Calculated properties

Task: estimate the optB88-vdW on rev-vdW-DF2 geometries result for an ordered monolayer of the phosphonic acid C11H25O4P (R-PO(OH)2 → RPO3H* + H*, R = 11-hydroxyundecyl, H* on a surface anion) on pristine m-HfO2(001) (packing density 2.53 molecules/nm², 2 per supercell) (remark: this kind of calculation missed its lab check; such changes were mostly too negative; protons moved, so the layer isn't quite the equation's product; includes a rearrangement of the surface).
Answer: coating-induced work function change Δφ from the vacuum level shift under flat-band conditions -1.47 eV